At the r2SCAN+rVV10 level, Rb2SrPaSe4 [P2/m] shows an electron effective mass along b of 2.8 mₑ and a me* (15° from a*) of 21 mₑ. According to r2SCAN+U, CrZrSnO6 [P42nm, tetragonal] has a density of states effective mass for electrons of 12 mₑ, an effective conduction band density of states (300 K) of 1e+21 per cm³, an E(next same-spin CB) − E(lowest CB) of 0.00 eV, a hole eff. mass of 5.9 mₑ, a DOS effective mass m*_DOS (holes) of 3.9 mₑ and a hole effective density of states (Nv) at 300 K of 1.9e+20 per cm³. At the r2SCAN meta-GGA level, Y4Sc3 [I4/mmm, tetragonal] shows an elastic tensor component C11 of 77.5 GPa, an elastic tensor component C12 of 13.9 GPa, an elastic tensor component C13 of 39.0 GPa, an elastic tensor component C33 of 59.0 GPa, an elastic tensor component C44 of 39.6 GPa and an elastic tensor component C66 of 28.1 GPa. At the r2SCAN+rVV10 level, Na3Ca2NbSe6 [C2/m] shows a magnitude of the Nb quadrupole coupling constant of 15.5 MHz and a highest pure quadrupole resonance frequency of niobium of 2.54 MHz.